DFT results

crystal; case; functional; remark; result
amorphous InGaZnO4 (cooled at 3 K/ps); "Ga atom (neighbours O at 1.84, 1.85, 1.85 and 1.88 Å; nearest metal Zn at 2.92 Å; 2.62 Å from the defect) at interstitial H (charge 0; as H on metal; nearest metals Zn at 1.7 Å, Ga at 2.1 Å, Ga at 2.6 Å, In at 2.9 Å and In at 3.3 Å)"; HSE06 on r2SCAN geometries; "a learned potential made the glass; the structure isn't a minimum in HSE06; this form is never the stable one in HSE06"; "s-orbital spin population in the atom's PAW sphere -0.002 electrons; atomic p spin population (PAW sphere) -0.003 electrons; net spin of d character in the atom's projector augmented-wave sphere -0.001 electrons"
amorphous 3:1:2 indium-gallium-zinc oxide; "In atom (bonded to 5 O; to 6 O without the defect; 2.10 Å from the defect) at an O vacancy holding one H (charge -1; as H on metal; the missing O was bonded to 3 In and 1 Zn; nearest metals In at 1.7 Å, In at 2.1 Å, In at 2.5 Å, In at 2.7 Å and Zn at 3.7 Å)"; r2SCAN meta-GGA; "such values missed their lab check, which had only other elements; a learned potential made the glass; it may ionize in a larger cell; metals trap two of the electrons, and in HSE06 such forms are almost never as stable as charge +1; the sign means little, as η is near 1"; "quadrupole coupling constant C_Q of ¹¹⁵In 205 MHz; quadrupolar asymmetry parameter ηQ 0.90"
amorphous In-Ga-Zn oxide (In:Ga:Zn = 1:3:2); "In atom (bonded to 6 O; 3.04 Å from the defect) at interstitial H (charge -1; as H on metal; nearest metals Zn at 1.6 Å, Ga at 2.2 Å, Zn at 2.7 Å, Ga at 2.9 Å and In at 3.0 Å)"; LAK on r2SCAN geometries; "such values missed their lab check, which had only other elements; a learned potential made the glass; usually not the lowest form at this charge"; quadrupole coupling constant C_Q of ¹¹⁵In 185 MHz
TaBr3 adsorbed on N-terminated ε-TaN(10-11); -; rev-vdW-DF2; -; "ΔE_ZPE upon adsorption 0.03 eV; total net Bader charge summed over the adsorbate atoms -0.23 e; adsorption-induced work function change at a coverage of one adsorbate per 1.12 nm² -0.10 eV; harmonic ν_max of the adsorbate 199 1/cm"
gas-phase reaction ZrEt(NMe2)3 → ZrH(NMe2)3 + C2H4; -; PBE0-D3(BJ); not checked against measurements; "enthalpy of reaction at 298 K 128.0 kJ mol⁻¹; reaction entropy ΔSr (298 K, 1 bar) 142 J/(mol K)"
amorphous 1:3:6 indium-gallium-zinc oxide; "Zn atom (bonded to 4 O and 1 H; to 5 O without the defect; 2.20 Å from the defect) at an O vacancy holding one H (charge -1; as H on metal; the missing O was bonded to 2 Ga and 2 Zn; nearest metals Ga at 1.8 Å, Ga at 2.2 Å, Zn at 2.4 Å, Zn at 2.6 Å and Zn at 2.9 Å)"; HSE06 on r2SCAN geometries; "such values missed their lab check; a learned potential made the glass; metals trap two of the electrons, and in HSE06 such forms are almost never as stable as charge +1"; C_Q(⁶⁷Zn) -21.8 MHz
second intermediate state on the reaction path for Si–Ge bond rupture by HF in water-solvated SiH2(GeH3)-GeH3 (cluster model for SiGe); "3 further explicit waters, etchant at 1 mol/L, associative path; at this point: with the bond broken and a new group on the center"; B3LYP-D4/C-PCM; -; "Si–Ge distance to the leaving group 3.767 angstrom; new Si–F bond length 1.657 angstrom; angle subtended at the central atom by the added group and the leaving group 166 °"
gas-phase reaction SiCl3(CH2CH2CH3) + Si(OH)(OSiH3)3 → SiCl2(OH)(CH2CH2CH3) + SiCl(OSiH3)3; "second reactant: a molecular model of a lone silanol; surface modeled: silica"; transition-state theory with Eckart tunneling on ωB97M-V//ωB97X-D3(BJ); "not checked against measurements; part of the path wasn't followed, so the barrier may be higher; a lower saddle may exist"; "log10 of the reaction efficiency k/k_coll at 100 °C in the high-pressure limit -19.5; log10 of the reaction efficiency k/k_coll at 200 °C in the high-pressure limit -17.2; log10 of the reaction efficiency k/k_coll at 300 °C in the high-pressure limit -15.6; log10 of the reaction efficiency k/k_coll at 400 °C in the high-pressure limit -14.5"